First-principles data

* ordered ScSbSeS0.5Te1.5, sheet: PBE (remark: doubtful: it includes the strain energy of another functional's geometry) alloy formation energy referenced to the corresponding Sc2Sb2Se3Te3 and Sc2Sb2S3Te3 sheets -3.764 meV/atom